Simulation summary

At the PBE level, a neutral vacant chlorine site in antifluorite potassium hexachloroplatinate (36-atom supercell) shows a net magnetic moment of the simulation cell (spin only) of 1 μB and a maximum site-projected spin moment of 0.525 μB.